Calculations on P on the Ru site at the coincidence interface between RuAl(110) and O-terminated α-quartz SiO2(0001) (solute on the most compressed Ru site, one per 1.26 nm², 10:6 cell match, 0° rotation, SiO2 strain 1.1% and -1%) with r2SCAN (remark: not checked against measurements; an idealized interface, with no sites tried inside the SiO2; the partner has distorted; may not be fully relaxed; the host has moments that may be an artifact; the interface was relaxed in a higher electronic state) yield a segregation energy from substitutional solution in the RuAl bulk (negative when the solute is bound) of -1.23 eV.